Compound	Symmetry	Functional	Result	observed
tetragonal Ac1 Li1 O4 Zr1	No. 129	hybrid DFT (HSE06)	calculated smallest direct band-gap energy Eg,dir 4.95 eV	-
tetragonal strontium sulphate	No. 121	hybrid DFT (HSE06)	calculated smallest direct band-gap energy Eg,dir 8.18 eV; crystal density 3.51 g/cm3	SrSO4 (α, rhombic, Pnma): density 3.96 g/cm³ (293 K)
Tl2MgO2	P-3m1	hybrid DFT (HSE06)	calculated smallest direct band-gap energy Eg,dir 2.14 eV	-
monoclinic Cu1 O6 Ru1 Sr2	No. 8	DFT (r2SCAN)	calculated smallest direct band-gap energy Eg,dir 0.38 eV	-